First-principles data

MACE-MPA-0 (machine-learned potential) gives ScPtCuZn (F-43m) a mean atomic volume of 15.7 Å³/atom.
r²SCAN predicts that WMoSn (I4/mmm, tetragonal) ((001) in-plane biaxial strain of -0.5%) has a near-Fermi-level density of states (DOS, window half-width ≈ 0.2 eV) of 0.290 states/eV per atom, a strain energy Es of 1.056 meV per atom and an average in-plane normal stress (+ tensile, − compressive) of -1.737 GPa.
HSE06 predicts that Cu2AlGaI8 (C2) has a formation energy per atom of -0.71 eV/atom.
HSEsol predicts that Na2PdS2 (Cmc2_1, orthorhombic) has an average electron effective mass of 0.63 m0.
r2SCAN-L gives TiHfNiAu (P4mm, tetragonal) a formation energy per atom of -0.37 eV/atom.
LDA predicts that TlSb2O4Br (P4/mmm, tetragonal) has a formation energy per atom of -1.34 eV/atom.
LDA gives ordered Cs0.25Rb0.25K0.5O (C2, monoclinic) (remark: doubtful) a directional harmonic mean hole mass ⟨1/mh*⟩⁻¹ of 6.983 m0.
DD-PBE0 predicts that SrNiO3 (P63mc) has a theoretical direct gap Eg,dir of 3.484 eV.
optPBE-vdW predicts that BaPdIn2 (Cmcm, orthorhombic) has a theoretical Eg of 0.00 eV.
HSE06 gives ordered ZnS0.5Te0.5 (P-4m2, tetragonal) ([001] axis strained by +1.6%, remaining dimensions unchanged) a theoretical Eg of 1.87 eV. Measurements on unstrained ZnS0.5Te0.5 (alloy) find a band gap of 2.36 eV.
r2SCAN+D3(BJ) gives ZrS2 (P6_3mc, hexagonal) ((0001) in-plane biaxial strain of -4.5%) a mean atomic volume of 21.4 Å³/atom.
OFR2 gives SrFeIrSe6 (P312) a theoretical Eg of 0.00 eV.
PBEsol predicts that TaNbVN3 (Cm) has a near-Fermi-level density of states (DOS, window half-width ≈ 0.2 eV) of 0.134 states/eV per atom, a G_VRH of 237.6 GPa, an E_VRH of 580.1 GPa, a Poisson's ratio (Voigt–Reuss–Hill average) of 0.221, a polycrystalline longitudinal elastic wave velocity vl of 8.065 km s⁻¹ and a vt (polycrystal) of 4.826 km s⁻¹.
LDA predicts that Co4Zn (I4/m, tetragonal) (P = 8 GPa) has a total magnetic moment per atom of 1.10 μ_B/atom.
vdW-DF2 gives SbNO (I2_12_12_1, orthorhombic) a mean atomic volume of 21.2 Å³/atom.
B3PW91 predicts that Al3PAsSb (P3m1, trigonal) ((11-20) in-plane biaxial strain of +2.4%, no out-of-plane cell relaxation) has a theoretical Eg of 1.45 eV.